protonolysis reaction Ta(NH2)2Br3(g) + NH3(g) → Ta(NH2)3Br2(g) + HBr(g) by ωB97X-D3(BJ) -> ΔrS(298 K, 1 bar) -3.0 J/(mol K), ΔZPVE from reactants to products -9.2 kJ/mol
abstraction reaction Ga(CH3)3 + O → Ga(CH2)(CH3)2 + OH in the gas phase by ωB97X-D3(BJ) -> ΔrS(298 K, 1 bar) 29.7 J/(mol K), ΔZPVE from reactants to products -11.0 kJ/mol